DFT results

Compound	Symmetry	System	Functional	Remark	Result
trigonal BeCd3S3Se	P3m1	1 GPa	DFT-r2SCAN	-	εs 10.1
trigonal WTiS3Te	P3m1	-	rVV10	-	formation energy from the elements -0.84 eV atom⁻¹
PtPdSe4	P21/c	+4.5% biaxial strain in the (001) plane	r2SCAN+rVV10	-	volume 22.3 Å³ per atom
CsCl-type MnRh	-	+2.4% biaxial strain parallel to (110)	GW (G0W0 from PBEsol)	-	calculated energy band gap 0.00 eV
tetragonal TaNbRu4Ir2	I4/mmm	in the TaNbRu4Ni2 lattice	DFT-PBEsol	without LO-TO splitting	highest phonon wavenumber at q = 0 (without LO–TO splitting) 283 cm-1
monoclinic Be2Cd2SeS3	Pm	-	WC	-	formation energy from the elements -0.77 eV atom⁻¹
NiCoS2	P-4m2	-	PBEsol+DMFT	-	largest screened d-shell local moment in the paramagnetic phase 0.514 Bohr magnetons; largest instantaneous d-shell magnetic moment 1.617 Bohr magnetons; quasiparticle mass enhancement 1/Z 1.533
tetragonal LaNiRuSi2	I-4m2	in the LaNiRuGe2 lattice	TM	-	DOS near EF (about ±0.2 eV) 0.535 states/eV per atom